Simulation summary

Al(CH3)2 adsorbed on Al-terminated RuAl(100) precovered with 1.9 dmbd per nm², 1.61 nm² cell, dmbd: 2,3-dimethylbutadiene
functional: RPBE//rev-vdW-DF2
remark: the same calculation in rev-vdW-DF2 missed its lab check on clean surfaces; the program warned about an electronic state; the clean surface's cell may differ in width
change in adsorption energy relative to the clean surface (positive = weaker binding): 0.29 eV

amorphous indium gallium zinc oxide with an atomic ratio of In:Ga:Zn = 2:3:1, Ga atom (bonded to 4 O; 2.28 Å from the defect) at an O vacancy (charge +2; the missing O was bonded to 1 In, 2 Ga and 1 Zn; nearest metals Zn at 2.2 Å, Ga at 2.3 Å, Ga at 2.3 Å, In at 2.5 Å and Ga at 3.3 Å)
functional: r2SCAN
remark: not checked against measurements; a learned potential made the glass; includes a lasting rearrangement of the glass; without the cell's charged background, about 0.2 eV higher per unit of positive charge; with the core hole its sign may differ
Ga 1s XPS binding energy shift (initial-state approximation) referenced to the mean of all Ga sites in the defect-free film: -0.18 eV
defect-induced initial-state shift in the Ga 1s binding energy of the same atom: -0.09 eV